Simulation summary

* cubic double perovskite Sr₂CoFeO₆: r2SCAN+U ρ 5.68 g cm⁻³, electronic density of states at the Fermi level N(EF) 0.14 per eV per atom
* K₁₃Fe₄O₁₇ [#2]: r2SCAN heat of formation -1.6 eV per atom
* SrBi2 [P21/m]: r2SCAN+rVV10 net spin moment 0.0 Bohr magnetons per atom
* SrZnB₂O₅ [#5]: HSE06 computed smallest valence-to-conduction band separation at the same k-point 6.05 eV